Zr8C3N4O [R-3m], Si substituting for C, 1 in 6 / DFT-PBEsol / substitution energy: 3.40 eV